Computed values

Q: What does MACE-MPA-0 (machine-learned potential) give for Li3Cd in Pm-3m?
A: The volume is 18 Å^3/atom.

Task: estimate the DFT (PBE) result for SnSi2Ge3 (100) in I-4m2 (6.1 Å thick hydrogen-passivated film).
Answer: ionisation energy 4.4 eV

Q: What does PBE+U give for MnFeGa2F10 in C2/m?
A: The net spin moment is 0.6 μ_B/atom.

Task: estimate the hybrid DFT (HSE06) result for the (11-20) surface of InAlPAs in R3m (6.1 Å film).
Answer: EA 4.7 eV

Task: estimate the SCAN result for Al3Sb2P (100) in Cmc2_1 (12.5-Å-thick slab).
Answer: EA 3.9 eV

Task: estimate the DFT (PBE) result for SnGe in P3m1.
Answer: near-Fermi-level density of states (DOS, window half-width ≈ 0.4 eV) 0.146 states/eV per atom

Task: estimate the PET-OMAD-S (machine-learned potential) result for TaWO4 in Cmmm.
Answer: volume 11 Å^3/atom

Q: What does DFT (PBEsol) give for the (10-10) surface of RhPt in R-3m (3.9 Å film)?
A: The WF is 5.4 eV.